Simulation summary

| Compound | Space group | Method | Remark | Result |
|---|---|---|---|---|
| Ti$_2$AlN(10$\bar{1}$0) [P6$_3$/mmc] deposited on germanium dioxide (100) [P4$_2$/mnm] | - | r2SCAN+rVV10 | - | d$_{min}$ (film–substrate) 1.78 Å; interface dipole -1.62 eV |
| P-3m1 Ta2C(0001) on P-3m1 SnS2(0001) | - | r2SCAN+rVV10 | - | d$_{min}$ (film–substrate) 2.44 Å; interface dipole -0.934 eV |
| silver(110) [Fm$\bar{3}$m] deposited on gallium fluoride (10$\bar{1}$4) [R$\bar{3}$c] | - | r2SCAN+rVV10 | - | d$_{min}$ (film–substrate) 2.45 Å; interface dipole -1.91 eV |
| barium fluoride (111) [Fm$\bar{3}$m]/tungsten diselenide (0001) [P6$_3$/mmc] | - | r2SCAN+rVV10 with HSE06 band edges | - | valence band discontinuity ΔE$_v$ (positive if higher in BaF$_2$) -3.86 eV; conduction band discontinuity ΔE$_c$ (positive if higher in BaF$_2$) 3.56 eV |
| BiIn$_2$Mg$_3$O$_{12}$PbTl | R3, #146 | r²SCAN | - | magnetic moment 0.00 μB/atom |
| rubidium bromide (100) [Fm$\bar{3}$m] deposited on RbLaO$_2$(10$\bar{1}$4) [R$\bar{3}$m] | - | r2SCAN+rVV10 | - | work of separation (WoS) 0.268 J/m^2; d$_{min}$ (film–substrate) 2.94 Å; interface dipole -0.0329 eV |
| BaC$_6$ | P6$_3$/mmc, #194 | r²SCAN | - | formation energy from the elements -0.14 eV per atom |
| R-3m CsICl2(10-11) on Fm-3m PbSe(110) | - | r2SCAN+rVV10 with HSE06 band edges | - | valence band discontinuity ΔE$_v$ (positive if higher in CsICl$_2$) -1.78 eV; conduction band discontinuity ΔE$_c$ (positive if higher in CsICl$_2$) 1.12 eV |
| junction between Si$_{0.09375}$Ge$_{0.90625}$ and ZnS$_{0.4375}$Te$_{0.5625}$, strained to GaAs (110) | - | HSE06 + spin-orbit coupling | this method failed a lab check: barrier for electrons | conduction band discontinuity ΔE$_c$ (positive if higher in ZnS$_{0.4375}$Te$_{0.5625}$) 0.372 eV |
| molybdenum ditelluride (001) [P2$_1$/m] deposited on copper(111) [Fm$\bar{3}$m], coincidence cell 3 | - | r2SCAN+rVV10 | - | work of separation (WoS) 1.14 J/m^2; d$_{min}$ (film–substrate) 2.59 Å; contact potential difference Φ(MoTe$_2$) − Φ(Cu) -0.319 eV |
| dimolybdenum carbide (101) [Pbcn] deposited on barium hexafluorostannate (11$\bar{2}$0) [R$\bar{3}$] | - | r2SCAN+rVV10 | - | d$_{min}$ (film–substrate) 2.12 Å; interface dipole 0.191 eV |
| aluminum(100) [Fm$\bar{3}$m] on nickel oxide (100) [Fm$\bar{3}$m] | - | r2SCAN+rVV10 with HSE06 band edges | this method failed a lab check: a barrier's change between two metals on one substrate | n-SBH 1.96 eV; p-SBH 2.67 eV |
| sodium bromide (110) [Fm$\bar{3}$m] deposited on arsenic trisulfide (010) [P2$_1$/c] | - | r2SCAN+rVV10 | - | work of separation (WoS) 0.258 J/m^2; d$_{min}$ (film–substrate) 3.02 Å; interface dipole 0.278 eV |
| hafnium oxide (001) [Pbca]/GeAsSe(001) [Pnna] | - | r2SCAN+rVV10 with HSE06 band edges | - | valence band discontinuity ΔE$_v$ (positive if higher in HfO$_2$) -1.91 eV; conduction band discontinuity ΔE$_c$ (positive if higher in HfO$_2$) 1.82 eV |
| nickel antimonide (10$\bar{1}$1) [P6$_3$/mmc] deposited on sodium chloride (100) [Fm$\bar{3}$m], coincidence cell 2 | - | r2SCAN+rVV10 | - | d$_{min}$ (film–substrate) 2.35 Å; interface dipole 1.30 eV |
| Fm-3m Na2O(111) on Pnma Ca3SiO(110) | - | r2SCAN+rVV10 | - | work of separation (WoS) 0.828 J/m^2; d$_{min}$ (film–substrate) 2.17 Å; interface dipole -1.55 eV |
| junction between In$_{0.875}$Ga$_{0.125}$As and In$_{0.75}$Al$_{0.25}$As, strained to In$_{0.625}$Al$_{0.375}$As (001) | - | HSE06 + spin-orbit coupling | - | conduction band discontinuity ΔE$_c$ (positive if higher in In$_{0.75}$Al$_{0.25}$As) 0.335 eV; valence band discontinuity ΔE$_v$ (positive if higher in In$_{0.875}$Ga$_{0.125}$As) 0.168 eV; theoretical band gap E$_g$ of In$_{0.875}$Ga$_{0.125}$As 0.362 eV; theoretical band gap E$_g$ of In$_{0.75}$Al$_{0.25}$As 0.866 eV |
| CaZnF$_4$(112) [I4$_1$/a]/indium(III) selenide (10$\bar{1}$0) [P6$_1$] | - | r2SCAN+rVV10 with HSE06 band edges | - | valence band discontinuity ΔE$_v$ (positive if higher in CaZnF$_4$) -4.09 eV; conduction band discontinuity ΔE$_c$ (positive if higher in CaZnF$_4$) 1.87 eV |
| Ga$_2$GeP$_4$Zn (103) surface | I$\bar{4}$2m, #121 | r²SCAN | - | surface energy 0.98 J/m^2 |
| barium oxide (100) [Fm$\bar{3}$m] deposited on calcium fluoride (110) [Fm$\bar{3}$m], coincidence cell 2 | - | r2SCAN+rVV10 | - | work of separation (WoS) 0.550 J/m^2; d$_{min}$ (film–substrate) 2.39 Å; interface dipole -0.385 eV |
| junction between In$_{0.875}$Ga$_{0.125}$As and Al$_{0.5625}$Ga$_{0.4375}$As$_{0.4375}$Sb$_{0.5625}$, strained to InP (001) | - | HSE06 + spin-orbit coupling | - | conduction band discontinuity ΔE$_c$ (positive if higher in Al$_{0.5625}$Ga$_{0.4375}$As$_{0.4375}$Sb$_{0.5625}$) 1.19 eV; valence band discontinuity ΔE$_v$ (positive if higher in In$_{0.875}$Ga$_{0.125}$As) -0.114 eV; theoretical band gap E$_g$ of In$_{0.875}$Ga$_{0.125}$As 0.369 eV; theoretical band gap E$_g$ of Al$_{0.5625}$Ga$_{0.4375}$As$_{0.4375}$Sb$_{0.5625}$ 1.45 eV |
| GaInO$_6$Te | P321, #150 | HSE06 | - | theoretical E$_g$^dir 3.14 eV |
| barium orthovanadate (01$\bar{1}$5) [R$\bar{3}$m]/Ba$_3$As$_2$O$_8$(01$\bar{1}$5) [R$\bar{3}$m], coincidence cell 2 | - | r2SCAN+rVV10 with HSE06 band edges | - | valence band discontinuity ΔE$_v$ (positive if higher in Ba$_3$V$_2$O$_8$) 0.208 eV; conduction band discontinuity ΔE$_c$ (positive if higher in Ba$_3$V$_2$O$_8$) -0.720 eV |
| alumina/Ti$_3$W interface | - | r2SCAN with HSE06 band edges | a learned potential made the glass; doubtful | p-SBH 4.67 eV |